Calculations on D022 HfGa₃ with r2SCAN yield a magnetic moment of 0.00 μB/atom.
Calculations on triclinic RaCa₇W₈O₃₂ (radium calcium tungsten oxide) (P1) with r²SCANh yield a formation energy of -2.83 eV/atom.
Calculations on the orthorhombic ZnAlAsTe(010) surface (Pmn2₁) with r2SCAN yield a surface energy of 0.48 J/m2.
With G0W0 from r²SCAN, with the vacuum from r²SCAN, we obtain for the rhombohedral Ba₁₂SrO₆(O₂)₇(31-42) surface (R-3) an ionisation energy by G0W0 at the most stable face of 5.08 eV and an electron affinity by G0W0 of -0.76 eV.
Calculations on tetragonal Ti₁₀C₉N (P4/m) with r2SCAN yield a density of 4.96 g/cm³, an energy above competing phases of 0 meV/atom, a cohesive energy of 7.10 eV/atom and a states at Fermi level of 0.15 per eV per atom.
With HSE06, we obtain for BaSrSn2Se4 (P2) a calculated band gap of 2.00 eV.
With r2SCAN, we obtain for orthorhombic aluminum nitride (Pbca) a bulk modulus of 197 GPa. When AlN (wurtzite, P63mc) is measured, the bulk modulus is 210 GPa (derived from measured elastic constants).
Calculations on orthorhombic Ca₅Pb₂O₈ (calcium lead oxide) (Immm) with HSE06 yield a calculated band gap of 2.17 eV.
Calculations on trigonal Bi₂Mg₄O₉ (bismuth magnesium oxide) (P-3c1) with PBEsol yield a magnetic moment of 0.00 μB/atom.
With r²SCAN+rVV10, we obtain for rhombohedral Zn₃In₃GaAs₄Te₃ (R3) a magnetic moment of 0.00 μB/atom.
With r2SCAN, we obtain for the tetragonal Ba₃Bi₂Zn₂Sc₂O₅(101) surface (I4/mmm) a work function of 1.71 eV.
Calculations on a (10-17) slab of rhombohedral Al₃ReO₆ (aluminum rhenium oxide) (R-3) with r2SCAN yield an ionization potential of 4.69 eV.